compound & symmetry & case & theory & result \\
\hline
Pd3SeS5 & #146 & - & PBEsol+DMFT & largest lasting moment of a d shell in the paramagnet 0.038 μB; largest instantaneous moment of a d shell 0.998 μB; mass enhancement of the quasiparticles 1.039 \\
VTe2 & #160 & 0.5 GPa & PBEsol+DMFT & largest lasting moment of a d shell in the paramagnet 0.791 μB; largest instantaneous moment of a d shell 2.018 μB; mass enhancement of the quasiparticles 1.804 \\
1T-VS2 & - & 3 GPa & PBEsol+DMFT & largest lasting moment of a d shell in the paramagnet 0.318 μB; largest instantaneous moment of a d shell 1.814 μB; mass enhancement of the quasiparticles 1.331 \\
Fe4Co3MnB4 & #38 & - & PBEsol+DMFT & largest lasting moment of a d shell in the paramagnet 2.351 μB; largest instantaneous moment of a d shell 2.862 μB \\
HfZrTiN2 & #8 & - & PBEsol+DMFT & largest lasting moment of a d shell in the paramagnet 0.089 μB; largest instantaneous moment of a d shell 1.498 μB; mass enhancement of the quasiparticles 1.073 \\
CaTi2O4 & Cmcm & +1% biaxial strain in the (001) plane & PBEsol+DMFT & largest lasting moment of a d shell in the paramagnet 0.239 μB; largest instantaneous moment of a d shell 1.333 μB; mass enhancement of the quasiparticles 1.454 \\
TiO3 & #63 & - & PBEsol+DMFT & largest lasting moment of a d shell in the paramagnet 0.033 μB; largest instantaneous moment of a d shell 1.163 μB \\
Cr2GaC MAX phase & P63/mmc & - & PBEsol+DMFT & largest lasting moment of a d shell in the paramagnet 0.384 μB; largest instantaneous moment of a d shell 1.956 μB; mass enhancement of the quasiparticles 1.369 \\
Co4Pd4PtRu4 & I4/m & - & PBEsol+DMFT & largest lasting moment of a d shell in the paramagnet 0.993 μB; largest instantaneous moment of a d shell 1.712 μB; mass enhancement of the quasiparticles 2.053 \\
LaMnNP & #129 & biaxially strained by +1.5% in the (001) plane & PBEsol+DMFT & largest lasting moment of a d shell in the paramagnet 0.894 μB; largest instantaneous moment of a d shell 2.062 μB; mass enhancement of the quasiparticles 2.111 \\
FeCu2Ga & #123 & - & PBEsol+DMFT & largest lasting moment of a d shell in the paramagnet 1.487 μB; largest instantaneous moment of a d shell 2.122 μB; mass enhancement of the quasiparticles 4.155 \\
PdO2F5 & #1 & 1.5 GPa & PBEsol+DMFT & largest lasting moment of a d shell in the paramagnet 0.034 μB; largest instantaneous moment of a d shell 1.021 μB; mass enhancement of the quasiparticles 1.004 \\